Calculated properties

r2SCAN+D4 run on UO2 (uranium dioxide) in No. 225 finished: formation energy = -3.70 eV per atom [measured: formation enthalpy -1085 kJ/mol (uraninite, 298.15 K, combustion calorimetry)]
AM05 run on K3NaSe8Sn3 in No. 125 finished: formation energy = -0.76 eV per atom